Task: estimate the r2SCAN+rVV10 result for the reaction O-[C3H9Si]* + MoCl5 → O-MoCl4* + [C3H9Si]Cl at a full inhibitor layer of (dimethylamino)trimethylsilane (bound by SiMe3(NMe2) + H* → SiC3H9* + C2H7N; 3.4 per nm²), less one molecule per cell, on Si(100)-(2×1) with one Si–OH and one Si–H per dimer and all Si–OH sites along the same edge of the row (1.18 nm² surface unit cell) (remark: an unconfirmed saddle; its electronic state is in doubt).
Answer: interatomic distance between the reacting silicon and chlorine atoms at the transition state 2.54 Å, interatomic distance between the reacting molybdenum and oxygen atoms at the transition state 2.11 Å, interatomic distance between the reacting silicon and oxygen atoms at the transition state 2.19 Å and interatomic distance between the reacting molybdenum and chlorine atoms at the transition state 2.44 Å